DFT results

crystal; space group; system; functional; mean NN distance [Å]; film thickness measured between the outermost atomic centers [Å]; shortest interatomic distance [Å]
gamma-nickel(110); -; film 7.3 angstroms in thickness; DFT (PBEsol); 2.363; 5.925; 2.350
InAg2BaSe4(100); I-42m; film 10.8 angstroms in thickness; DFT (r2SCAN); 2.647; 10.22; 2.513